crystal, system, theory, interatomic distance R(Rh-C) for the bond cleaved during the reaction [Å], Rh-C Mayer bond order (bond broken by the reaction), interatomic distance R(H-P) for the bond cleaved during the reaction [Å], H-P Mayer bond order (bond broken by the reaction), r(Rh–P) for the bond made in the reaction [Å], Mayer bond order for the rhodium–phosphorus bond established in the course of the reaction
product complex for the gas-phase protonolysis reaction Rh(CH2CHCH2)(CO)2 + PH3 → Rh(PH2)(CO)2 + CH3CHCH2, singlet state, ωB97X-D3(BJ), 2.21, 1.16, 5.01, 0.00, 2.34, 0.91